Computed values

With RPBE on rescaled r2SCAN geometries, we obtain for decohesion at a (0001) layer of lithium atoms substituting for ruthenium in Ru (No. 194) (3.95 Li atoms/nm² (1 per 4 primitive surface cells), charge-neutral supercell, cleaved between atomic layers 2.13 Å apart) (remark: not checked against measurements) a change in the rigid work of separation per Li atom (from the pure crystal's) of -1.07 eV, a peak traction (in rigid separation, estimated at r2SCAN's peak opening) of 29.6 GPa and a relative change in the peak traction (from the pure crystal's, estimated at r2SCAN's peak opening) of -15.1 %. Calculations on brittle cleavage on a (111) plane containing an interstitial lithium layer in Si (No. 227) (1.95 Li atoms/nm² (1 per 4 primitive surface cells), charge-neutral supercell, cleaved between atomic layers 2.36 Å apart) with r2SCAN+rVV10 on r2SCAN geometries (remark: not checked against measurements) yield a change in the rigid work of separation per Li atom (from the pure crystal's) of -1.05 eV, a peak traction (in rigid separation, estimated at r2SCAN's peak opening) of 18.5 GPa and a relative change in the peak traction (from the pure crystal's, estimated at r2SCAN's peak opening) of -18.5 %.